First-principles data

Within PBE0-D3(BJ)/SMD//B3LYP-D4, the breaking of the Si-O bond in a cluster model of SiO<sub>2</sub>, Si(OH)F<sub>2</sub>-OSiH<sub>3</sub>, on reaction with F⁻ in the aqueous phase (3 additional explicit water molecules, 1 M etchant, associative mechanism) (remark: this method missed its lab check; the change with temperature is unreliable) is found to have a common logarithm of the transition-state theory (TST) rate per bond per second in 1 molar etchant at 80 °C of 2.2.
Within DLPNO-CCSD(T)/CBS//B3LYP-D4 plus ωB97M-V/SMD solvation, the Si-C bond-breaking step in wet etching of low-k SiCOH (modeled by the SiF<sub>3</sub>-CH<sub>3</sub> cluster) by aqueous NH<sub>2</sub>O⁻ (3 additional explicit water molecules, 1 M etchant, associative mechanism) (remark: this method missed its lab check; the change with temperature is unreliable) is found to have a common logarithm of the transition-state theory (TST) rate per bond per second in 1 molar etchant at 80 °C of -7.6.